First-principles data

formula; symmetry; case; method; remark; result
Al5As3Se3; Pmm2; -; MS1; -; E_f -0.76 eV/atom
RhZnF6; R-3; +0.8% biaxial strain in the (0001) plane; PBEsol; -; frequency of the lowest Γ-point optical mode (negative values denote imaginary frequencies) 123.4 1/cm
SnSc2Se4; C2/m; -; optB88-vdW; doubtful: the gap is so narrow that the bands may be inverted; hole effective mass mh* harmonically averaged over directions 0.445 mₑ
LiRhS2; P-3m1; -; PBEsol; without LO-TO splitting; highest phonon wavenumber at q = 0 (without LO–TO splitting) 331 1/cm
Rh3RuSr8; Pm-3m; -; MACE-MPA-0 (machine-learned potential); without LO-TO splitting; highest phonon wavenumber at q = 0 (without LO–TO splitting) 126 1/cm
Pd2Cl3F5; Cm; -; PET-MAD-S 1.6 (machine-learned potential); -; "aggregate shear-wave velocity VS 2.143 km/s; θD from elastic constants 282.1 K"
HgCu2BrCl2I; P1; +1.6% biaxial strain in the (001) plane; r²SCAN; without LO-TO splitting; highest phonon wavenumber at q = 0 (without LO–TO splitting) 242 1/cm
Pt3Se4Te2; P3m1; at 0.5 GPa; LDA; -; density of electronic states g(E) within roughly 0.2 eV on either side of the Fermi level 0.346 states/eV per atom